DFT results

formula; space group; system; functional; remark; electron effective mass m* [m0]
WMoS₂Se₂; Cm; 2D slab, 2 layers; PBE+D3(BJ); doubtful; 0.80